r²SCAN+rVV10 run on pristine TiN(100), full inhibitor layer of butylphosphonic acid (bound by BuPO3H2 → PC4H10O3* + ½ H2), 1.78 nm² cell, 5.6 molecules per nm² (remark: its electronic state is in doubt) finished: largest pinhole diameter after desorption of the least strongly bound molecule = 1.9 Å, van der Waals footprint of the molecules as a fraction of the surface area = 1, widest opening diameter = 0.0 Å, mean thickness of the molecular layer, from the surface to each molecule's top atom = 8.7 Å
r²SCAN+rVV10 run on HCOOH adsorbed on the clean, buckled-dimer Si(100)-p(2×2) surface, coverage 0.85 per nm², intact (remark: this method missed its lab check; at best metastable, as a reacted form is lower in r2SCAN+rVV10) finished: adsorption energy, defined as E(adsorbate/surface) − E(surface) − E(free adsorbate) = -1.66 eV
HSE06 hybrid DFT run on polar Pca2₁ Hf0.5Zr0.5O2 with cation-site fractions of 3.12% In and 3.12% Ta, stress-free, one quasi-random Hf15Zr15InTaO64 cell, single domain, axis 1 the long one and 3 along the polarization as counted from fluorite (remark: not checked against measurements) finished: e33 piezoelectric coefficient = -1.39 C/m2, e31 piezoelectric coefficient = -2.16 C/m2, e32 piezoelectric coefficient = -1.61 C/m2, e15 piezoelectric coefficient = -0.35 C/m2, e24 piezoelectric coefficient = 0.57 C/m2
r²SCAN-D4//ωB97X-D3(BJ) run on the gas-phase dissociative electron attachment e⁻ + SnCl(NMe2)2 → SnCl(NMe2) + NMe2⁻ (remark: not checked against measurements) finished: thermodynamic energy threshold E_thr at 0 K = 0.34 eV